Calculated properties

crystal & case & functional & remark & result \\
\hline
F on O's site in amorphous In-Zn oxide (In:Zn = 1:2) & Fermi level at the conduction band minimum, against ½F2 and ½O2 & DD-PBE0 & a learned potential made the glass; not checked against measurements; some sites trap no further electrons & site-to-site standard deviation of the formation energy in charge state +1 0.33 eV \\
one Cl atom replacing one O atom in amorphous In-Ga-Zn oxide (In:Ga:Zn atomic ratio 1:4:1) & E_F = E_C, with ½Cl₂ and ½O₂ as reference states & DD-PBE0 & a learned potential made the glass; not checked against measurements & site-to-site standard deviation of the formation energy in charge state +1 0.50 eV \\
O_i in a-In-Ga-O (In:Ga = 1:5) & E_F = E_CBM, μ = ½E(O₂) & HSE06 & a learned potential made the glass; not checked against measurements, and a related check on crystals missed & site-to-site standard deviation of the formation energy in charge state -2 0.36 eV \\
O vacancy with one H inside, in amorphous InMgO (cation ratio In:Mg = 5:1) & E_F = E_C, with ½O₂ and ½H₂ as reference states & HISS & a learned potential made the glass; not checked against measurements; only 6 of 12 sites gave a value; some of its traps are shallow in r2SCAN, and may ionise in a larger cell & site-to-site standard deviation of the formation energy in charge state -1 0.88 eV \\
V_O in a-Sn-Zn-O (Sn:Zn = 2:1) & E_F = E_CBM, μ = ½E(O₂) & HSE06 & a learned potential made the glass; not checked against measurements; some of its traps are shallow in r2SCAN, and may ionise in a larger cell & site-to-site standard deviation of the formation energy in charge state 0 0.53 eV \\
chlorine substituting for oxygen in amorphous indium gallium oxide with In:Ga = 3:1 & E_F = E_C, with ½Cl₂ and ½O₂ as reference states & HISS & a learned potential made the glass; not checked against measurements; some sites trap no further electrons & site-to-site standard deviation of the formation energy in charge state +1 0.34 eV \\
an O vacancy in amorphous Sn-Zn oxide (Sn:Zn = 1:2) & Fermi level at the conduction band minimum, against ½O2 & HSE06 & a learned potential made the glass; not checked against measurements & site-to-site standard deviation of the formation energy in charge state +2 0.85 eV \\
one F atom replacing one O atom in amorphous In-Ga-Zn oxide (In:Ga:Zn atomic ratio 2:3:1) & E_F = E_C, with ½F₂ and ½O₂ as reference states & r²SCAN & a learned potential made the glass; not checked against measurements & site-to-site standard deviation of the formation energy in charge state +1 0.40 eV \\
H interstitial in amorphous In-Ga-Zn-O (In:Ga:Zn = 10:1:1) & E_F = E_CBM, μ = ½E(H₂) & DD-PBE0 & a learned potential made the glass; not checked against measurements & σ(E_form) over sites (q = -1, hydride only at q = -1) 0.45 eV \\
interstitial Cl in amorphous In-Ga oxide (In:Ga = 1:1) & Fermi level at the conduction band minimum, against ½Cl2 & HSE06 (relaxed in HSE06) & a learned potential made the glass; not checked against measurements & site-to-site standard deviation of the formation energy in charge state -1 0.30 eV \\
an O vacancy holding one H in amorphous Al-Sn-Zn oxide (Al:Sn:Zn = 1:2:4) & Fermi level at the conduction band minimum, against ½O2 and ½H2 & HSE06 (relaxed in HSE06) & a learned potential made the glass; not checked against measurements & site-to-site standard deviation of the formation energy in charge state +1 0.21 eV \\
V_O in a-In-W-O (In:W = 5:1) & E_F = E_CBM, μ = ½E(O₂) & HSE06 (relaxed in HSE06) & a learned potential made the glass; not checked against measurements; single trapped electrons weren't searched, and may be lower in hybrids; at some sites another trap is over 1 eV lower & site-to-site standard deviation of the formation energy in charge state 0 0.79 eV \\